r²SCAN+rVV10 predicts that tetragonal MoSi2 (001) on a perovskite YScO3 (001) substrate has a shortest distance across of 1.69 Å and an interface dipole of 1.78 eV. r²SCAN+rVV10 gives I4/mmm WSi2(001) on I4/mmm Ba4Sb2O(001) a shortest distance across of 2.88 Å and an interface dipole of 1.74 eV. r²SCAN+rVV10 predicts that I41/a BaWO4(001) on P-43m Cu3TaS4(100) has a shortest distance across of 2.01 Å. r²SCAN+rVV10 predicts that Pbcn V2C(010) on P63/mmc BN(0001) has a shortest distance across of 2.19 Å and an interface dipole of 0.35 eV. r²SCAN+rVV10 gives Fd-3m YRh2(110) on Amm2 La4O4Se3(110) a shortest distance across of 2.05 Å and an interface dipole of 0.06 eV. r²SCAN+rVV10 predicts that tetragonal BaNb7O9 (001) on an orthorhombic Sb2Se3 (100) substrate has a shortest distance across of 3.11 Å and an interface dipole of -2.99 eV. r²SCAN+rVV10 predicts that tetragonal Sr2Nb5O9 (001) on a zircon-type HfSiO4 (110) substrate has a shortest distance across of 2.30 Å and an interface dipole of -0.83 eV. r²SCAN+rVV10 gives β-WP2 (010) on an α-BiTaO4 (110) substrate a shortest distance across of 1.58 Å and an interface dipole of 1.00 eV. r²SCAN+rVV10 predicts that cubic ErSb (100) on a trigonal ZrS2 (0001) substrate has a shortest distance across of 2.84 Å and an interface dipole of -1.27 eV. r²SCAN+rVV10 gives L12 HfIr3 (111) on a trigonal HfS2 (0001) substrate a shortest distance across of 2.29 Å and an interface dipole of -0.26 eV. r²SCAN+rVV10 gives tetragonal BaSrTi2O6 (110) [perovskite (100)] on an orthorhombic SrBi2Ta2O9 (100) substrate a shortest distance across of 1.94 Å and an interface dipole of -1.22 eV. r²SCAN+rVV10 predicts that bcc Mo (111) on a β-ZrMo2O8 (20-1) substrate has a shortest distance across of 1.89 Å and an interface dipole of -1.67 eV. r²SCAN+rVV10 gives cubic LaRh2 (111) on a GaSe (0001) [P63/mmc] substrate a shortest distance across of 2.35 Å and an interface dipole of -1.17 eV. r²SCAN+rVV10 predicts that cubic Nb3Pt (111) on a rhombohedral YOF (0001) substrate has a shortest distance across of 2.19 Å and an interface dipole of 0.88 eV. r²SCAN+rVV10 predicts that tetragonal Sn (100) on an orthorhombic As2SO6 (001) substrate has a shortest distance across of 3.05 Å and an interface dipole of -0.09 eV. r²SCAN+rVV10 gives cubic RhSi (110) on a tetragonal BaTiO3 (110) substrate a shortest distance across of 1.66 Å and an interface dipole of 1.48 eV.